Computed values

When orthorhombic disilver sulfate in Fddd, no. 70 is calculated with DFT (PBEsol), the computed smallest direct gap is 1.371 eV.
When W₂MoS₆ in Cm, no. 8 (+2.4% biaxial strain in the (001) plane, other dimensions held) is calculated with HSE06+D3(BJ), the computed smallest direct gap is 1.954 eV, the energy relative to the unstrained cell is 11.02 meV/atom and the mean in-plane stress, positive in tension is 4.123 GPa.